Computed values

Q: What does an optimally tuned hybrid (PBE-based) give for RbLiBeF4 [P63]?
A: The tuned short-range Hartree–Fock exchange fraction is 48.4 % and the spread of the Wannier function used for tuning is 1.48 Å².

Q: What does an optimally tuned hybrid (PBE-based) give for ilmenite AgSbO3 [R-3]?
A: The tuned short-range Hartree–Fock exchange fraction is 42.5 % and the spread of the Wannier function used for tuning is 0.73 Å².

Task: estimate the an optimally tuned hybrid (PBE-based) result for AsHNa<sub>2</sub>Sr [P4/mbm].
Answer: tuned short-range Hartree–Fock exchange fraction 24.5 % and spread of the Wannier function used for tuning 3.67 Å²

Q: What does an optimally tuned hybrid (PBE-based) give for ClTl [P2<sub>1</sub>3]?
A: The tuned short-range Hartree–Fock exchange fraction is 35.8 % and the spread of the Wannier function used for tuning is 3.83 Å².

Task: estimate the an optimally tuned hybrid (PBE-based) result for GaO<sub>4</sub>Sb [I4<sub>1</sub>md].
Answer: tuned short-range Hartree–Fock exchange fraction 26.2 % and spread of the Wannier function used for tuning 0.83 Å²

Q: What does an optimally tuned hybrid (PBE-based) give for O<sub>8</sub>RbS<sub>2</sub>Sc [P-3c1]?
A: The tuned short-range Hartree–Fock exchange fraction is 42.7 % and the spread of the Wannier function used for tuning is 3.09 Å².

Q: What does an optimally tuned hybrid (PBE-based) give for chalcopyrite BCuSe<sub>2</sub>?
A: The tuned short-range Hartree–Fock exchange fraction is 26.1 % and the spread of the Wannier function used for tuning is 3.69 Å².

Q: What does an optimally tuned hybrid (PBE-based) give for RbYW2O8 [P4/nnc]?
A: The tuned short-range Hartree–Fock exchange fraction is 25.7 % and the spread of the Wannier function used for tuning is 1.06 Å².

Q: What does an optimally tuned hybrid (PBE-based) give for F<sub>4</sub>HgSr [I4<sub>1</sub>/amd]?
A: The tuned short-range Hartree–Fock exchange fraction is 38.7 % and the spread of the Wannier function used for tuning is 0.74 Å².

Q: What does an optimally tuned hybrid (PBE-based) give for AsLa<sub>2</sub>LiO<sub>6</sub> [R-3]?
A: The tuned short-range Hartree–Fock exchange fraction is 25.0 % and the spread of the Wannier function used for tuning is 1.30 Å².

Q: What does an optimally tuned hybrid (PBE-based) give for O<sub>3</sub>RbTa [Pm-3m]?
A: The tuned short-range Hartree–Fock exchange fraction is 23.9 % and the spread of the Wannier function used for tuning is 1.52 Å².

Q: What does an optimally tuned hybrid (PBE-based) give for LiLa2TaO6 [C2/m]?
A: The tuned short-range Hartree–Fock exchange fraction is 23.8 % and the spread of the Wannier function used for tuning is 1.47 Å².